Simulation summary

According to r2SCAN+rVV10, CaCl8In3Na3 [R-3m, No. 166] has a shortest Ca–Cl distance of 2.73 Å, a shortest Na–Cl distance of 2.78 Å and a shortest In–Cl distance of 3.16 Å.
At the DFT-r2SCAN level, Mo6TiV5 [Immm, No. 71] shows an average Bader volume of Ti of 9.9 Å³, an average Bader volume of V of 10.9 Å³ and an average Bader volume of Mo of 18.2 Å³.
According to r2SCAN shifted to the HSE06 gap, CuMgSe3Y [Cmcm, No. 63] has a long-wavelength limit of the optical refractive index n∞ of 2.74, an ε∞ of 7.52, a refractive index at a wavelength of 589 nm of 3.07, a Δn (long-wavelength limit) of 0.058, a birefringence Δn at 589 nm of 0.148 and a direct optical absorption onset E_onset at 1 μm⁻¹ of 2.18 eV.
At the r2SCAN+rVV10 level, ordered Ba0.8Ca0.2Cl2 [R-3m, No. 166] shows a V/N of 30.7 Å³ per atom.
According to DFT-r2SCAN, Ge4IrLa2Ni3 [P4mm, No. 99] has a shortest Ni–Ge distance of 2.42 Å, a shortest Ir–Ge distance of 2.50 Å, a shortest La–Ge distance of 3.17 Å and a shortest La–Ni distance of 3.20 Å.
At the DFT-r2SCAN level, SrNi2Sn2 [P4/nmm] shows an imaginary part of the interband dielectric function at 0.5 eV of 78, an imaginary part of the interband dielectric function at 0.75 eV of 51, an imaginary part of the interband dielectric function at 1 eV of 28, an imaginary part of the interband dielectric function at 1.25 eV of 19, an imaginary part of the interband dielectric function at 1.5 eV of 16 and an imaginary part of the interband dielectric function at 2 eV of 9.1.
At the r2SCAN+rVV10 level, Cu2NpSe5Sr2 [C2/m, No. 12] shows a highest spin moment in any atom-centred sphere of 3.14 Bohr magnetons.
At the DFT-r2SCAN level, BaMg2InSi [I4mm] shows a dip position in the reflection spectrum of 400 nm and a dip reflectance of 47 %.
According to DFT-r2SCAN, GaMn [I4_1/amd, No. 141] has an average Bader volume of Mn of 12.7 Å³ and an average Bader volume of Ga of 15.5 Å³.
According to DFT-r2SCAN, Cu4CrS4 [I-42m] has a formation energy of -0.42 eV per atom.
According to DFT-HSE06, Na2CoGeO4 [Pc] has a calculated Eg of 3.21 eV.
At the DFT-r2SCAN level, In2Pt3Sr [P6/mmm, No. 191] shows a L* value of 85, a CIELAB a* of -4, a CIE 1976 b* coordinate of 10 and a CIE 1976 a,b chroma of 10.
According to DFT-r2SCAN, AlSn2Y5 [I4/mcm, No. 140] has a product of resistivity and electron mean free path along the least favourable axis of 43.9 ×10⁻¹⁶ Ω m² and a current spin polarization of -2 %.
According to r2SCAN + SOC, C9H12N2O6 [P1, No. 1] has an energy separation of the spin-split valence bands of 0.00 meV and a conduction-band spin splitting of 0.00 meV.
At the DFT-r2SCAN level, Ag2AlBiS4 [Pmn2_1, No. 31] shows a calculated change in the smallest direct energy gap per unit volumetric strain of 2.31 eV and a bulk modulus of elasticity of 40.8 GPa.
At the DFT-r2SCAN level, BCaPd3 [P2_1/m, No. 11] shows a formation energy of -0.58 eV per atom.